DFT results

Q: What does r2SCAN meta-GGA give for an O atom (neighbours In at 2.11 Å (which has 6 O), In at 2.18 Å (4 O), In at 2.24 Å (5 O), In at 2.52 Å (7 O); 3.46 Å from the defect) at an O vacancy holding one H (charge -1; as H on metal; the missing O was bonded to 2 In and 2 Ga; nearest metals In at 1.6 Å, In at 2.0 Å, Ga at 2.2 Å, Ga at 3.0 Å and Ga at 3.3 Å) in amorphous In-Ga oxide (In:Ga = 2:1) (remark: not checked against measurements; a learned potential made the glass; it may ionize in a larger cell; metals trap two of the electrons, and in HSE06 such forms are almost never as stable as charge +1; includes a lasting rearrangement of the glass; without the cell's charged background, about 0.2 eV higher per unit of positive charge; with the core hole its sign may differ)?
A: The initial-state O 1s binding-energy shift (relative to its element's mean in the defect-free film) is -0.74 eV and the initial-state O 1s binding-energy shift (relative to the same atom without the defect) is -0.51 eV.

Q: What does r2SCAN meta-GGA give for an O atom (neighbours Zn at 1.94 Å (which has 4 O), Zn at 1.95 Å (4 O), Zn at 2.02 Å (4 O), In at 2.23 Å (6 O); 3.99 Å from the defect) at an O vacancy (charge 0; the missing O was bonded to 2 In and 2 Zn; nearest metals In at 1.2 Å, Zn at 2.0 Å, In at 2.5 Å, Zn at 2.7 Å and Zn at 3.6 Å) in In-Zn-O in the amorphous phase (In:Zn at. ratio 1:5) (remark: not checked against measurements; a learned potential made the glass; with the core hole its sign may differ)?
A: The initial-state O 1s binding-energy shift (relative to its element's mean in the defect-free film) is -0.23 eV and the initial-state O 1s binding-energy shift (relative to the same atom without the defect) is -0.54 eV.